Task: estimate the r²SCAN+rVV10 result for Ca2Ag2MnNi7 (space group Pm).
Answer: net moment 0.60 μB per atom

Task: estimate the PBEsol result for the copper manganese oxide CuMnO2 (space group P-1) (-0.5% [100] uniaxial strain).
Answer: net moment 0.00 μB per atom

Task: estimate the WC result for the Ba-Mn-Pb compound BaMn2Pb2 (space group I4/mmm).
Answer: net moment 0.00 μB per atom

Q: What does PBEsol give for the cobalt chromium selenide CoCr2Se4 (space group C2/m) (+1.5% equibiaxial strain in (001))?
A: The net moment is 1.00 μB per atom.

Q: What does PBEsol give for VFeCoAu (space group Pmmm) (remark: doubtful)?
A: The net moment is 0.24 μB per atom.

Q: What does HSE06 give for the barium calcium ruthenium selenide Ba2CaRuSe6 (space group I4/m)?
A: The net moment is 0.00 μB per atom.

Q: What does PBEsol give for Y3Mn2In3 (space group P-62m)?
A: The net moment is 0.74 μB per atom.

Q: What does TM give for the yttrium chromium aluminum oxide YCr2AlO6 (space group R3) (R3 ordered phase, 62% dissimilar pairs) (remark: not the ground state)?
A: The net moment is 0.60 μB per atom.